DFT results

BaAg₄Al₉ (I4/mcm, no. 140) by r²SCAN -> electrons per atom (filled shells, Ba 5p) 6.0, band centre from the Fermi level (filled shells, Ba 5p) -14.01 eV, electrons per atom (filled shells, Ag 4d) 9.7, band centre from the Fermi level (filled shells, Ag 4d) -6.20 eV, electrons per atom (filled shells, Al 3p) 2.4, band centre from the Fermi level (filled shells, Al 3p) -4.18 eV
TlBaNpS₄ (I4mm, no. 107) by r2SCAN+rVV10 -> electrons per atom (filled shells, Tl 6s) 1.9, band centre from the valence band top (filled shells, Tl 6s) -4.20 eV, electrons per atom (filled shells, Tl 6p) 0.8, electrons per atom (filled shells, Ba 5p) 6.0, band centre from the valence band top (filled shells, Ba 5p) -12.78 eV, electrons per atom (filled shells, Np 6d) 2.7
MnAs₄ (C2/m, no. 12) by r²SCAN -> electrons per atom (filled shells, Mn 3d) 5.5, band centre from the Fermi level (filled shells, Mn 3d) -3.46 eV, electrons per atom (filled shells, As 4s) 1.7, band centre from the Fermi level (filled shells, As 4s) -11.46 eV, electrons per atom (filled shells, As 4p) 3.4, band centre from the Fermi level (filled shells, As 4p) -3.96 eV
TlCdBr₂Cl (P4/mmm, no. 123) by r2SCAN+rVV10 -> electrons per atom (filled shells, Tl 6s) 2.0, band centre from the valence band top (filled shells, Tl 6s) -3.58 eV, electrons per atom (filled shells, Tl 6p) 0.7, electrons per atom (filled shells, Cd 4d) 10, band centre from the valence band top (filled shells, Cd 4d) -7.24 eV, electrons per atom (filled shells, Br 4p) 5.6
Sc₄NiRh₂Pd (R3̄m, no. 166) by r²SCAN -> electrons per atom (filled shells, Sc 3d) 1.8, band centre from the Fermi level (filled shells, Sc 3d) -2.54 eV, electrons per atom (filled shells, Ni 3d) 8.9, band centre from the Fermi level (filled shells, Ni 3d) -2.02 eV, electrons per atom (filled shells, Rh 4d) 8.4, band centre from the Fermi level (filled shells, Rh 4d) -2.89 eV
CaSbS₂F (P4/nmm, no. 129) by r2SCAN+rVV10 -> electrons per atom (filled shells, Sb 5s) 1.8, band centre from the valence band top (filled shells, Sb 5s) -9.09 eV, electrons per atom (filled shells, Sb 5p) 2.0, band centre from the valence band top (filled shells, Sb 5p) -4.34 eV, electrons per atom (filled shells, S 3p) 4.8, band centre from the valence band top (filled shells, S 3p) -3.19 eV
Cu2HgI3Cl (Cm) by r2SCAN+rVV10 -> electrons per atom (filled shells, Cl 3p) 5.6, band centre from the valence band top (filled shells, Cl 3p) -4.16 eV
C7H7MnN7O (Cc) by r2SCAN+rVV10 -> electrons per atom (filled shells, Mn 3d) 5.2, band centre from the valence band top (filled shells, Mn 3d) -1.97 eV, electrons per atom (filled shells, C 2p) 2.5, band centre from the valence band top (filled shells, C 2p) -6.07 eV, electrons per atom (filled shells, O 2p) 4.6, band centre from the valence band top (filled shells, O 2p) -5.43 eV
Mg₄Mo₂O₉ (C2/c, no. 15) by r2SCAN+U -> electrons per atom (filled shells, Mo 4d) 3.5, band centre from the valence band top (filled shells, Mo 4d) -5.01 eV, electrons per atom (filled shells, O 2p) 5.1, band centre from the valence band top (filled shells, O 2p) -3.90 eV
Cr₃GaN (P2₁/m, no. 11) by r²SCAN -> electrons per atom (filled shells, N 2p) 4.2, band centre from the Fermi level (filled shells, N 2p) -5.40 eV
La₃Pd₃Ga₈ (Immm, no. 71) by r²SCAN -> electrons per atom (filled shells, La 5d) 2.1, band centre from the Fermi level (filled shells, La 5d) -2.69 eV, electrons per atom (filled shells, La 4f) 0.2, band centre from the Fermi level (filled shells, La 4f) -1.90 eV, electrons per atom (filled shells, Pd 4d) 9.2, band centre from the Fermi level (filled shells, Pd 4d) -3.36 eV
CaNiAgGe₂ (I4̄m2, no. 119) by r²SCAN -> electrons per atom (filled shells, Ge 4p) 3.4, band centre from the Fermi level (filled shells, Ge 4p) -3.12 eV
CaNiPdAs2 (I-4m2) by r²SCAN -> electrons per atom (filled shells, Ni 3d) 9.0, band centre from the Fermi level (filled shells, Ni 3d) -1.69 eV, electrons per atom (filled shells, Pd 4d) 9.3, band centre from the Fermi level (filled shells, Pd 4d) -3.81 eV, electrons per atom (filled shells, As 4s) 1.7, band centre from the Fermi level (filled shells, As 4s) -11.95 eV
Ni15In4Si (P4/mmm) by r²SCAN -> electrons per atom (filled shells, Si 3p) 3.0, band centre from the Fermi level (filled shells, Si 3p) -5.06 eV
Pd₃Pt (I4/mmm, no. 139) by r²SCAN -> electrons per atom (filled shells, Pd 4d) 9.2, band centre from the Fermi level (filled shells, Pd 4d) -2.72 eV, electrons per atom (filled shells, Pt 5d) 8.9, band centre from the Fermi level (filled shells, Pt 5d) -3.01 eV
C₄H₁₀Bi (P2₁/c, no. 14) by r2SCAN+rVV10 -> electrons per atom (filled shells, H 1s) 0.7, band centre from the valence band top (filled shells, H 1s) -5.88 eV